| formula | space group | system | functional | remark | result |
|---|---|---|---|---|---|
| ordered Ga0.2Al0.8Sb | #8 | under biaxial strain of +2.4% in the (100) plane | DFT-PBE | - | direction-averaged hole mass mh (harmonic mean) 0.098 m₀; ΔE vs. the undeformed cell 10.45 meV atom⁻¹; average in-plane stress (σxx + σyy)/2 (tensile > 0) 2.247 GPa |
| ordered AlP0.75As0.25 | #38 | - | DFT-PBEsol | - | direction-averaged hole mass mh (harmonic mean) 0.320 m₀; Voigt–Reuss–Hill shear modulus 44.13 GPa; Young's modulus E in the Hill approximation 112.5 GPa; Poisson's ratio (Voigt–Reuss–Hill average) 0.274; HV (empirical estimate) 6.664 GPa |
| ordered Hf0.5Ti0.5N | #187 | under biaxial strain of -1% in the (10-10) plane | DFT-PBEsol | - | average volume per atom 10 Å³/atom |
| SnSe | - | 2D sheet | SCAN | doubtful: it includes the strain energy of another functional's geometry | E_form -0.3 eV/atom |
| TiNbRu2 | P4/mmm | - | DFT (LDA) | - | density of states N(E) averaged over approximately EF ± 0.2 eV 0.765 states/eV per atom; average Fermi velocity 3.504 10⁵ m/s |
| Gd2O2Se | #164 | uniaxial [0001] strain of +1.5%, laterally clamped | DFT-PBEsol | without LO-TO splitting | maximum zone-center phonon frequency (no LO-TO splitting) 421 cm⁻¹ |
| Al2CuNi | #10 | under biaxial strain of -0.5% in the (001) plane | DFT-r2SCAN | - | calculated band gap Eg 0.0 eV |
| AlAgSeS | #24 | - | DFT-PBEsol | - | lowest Γ-point phonon frequency excluding acoustic modes (imaginary reported as negative) 12.37 cm⁻¹ |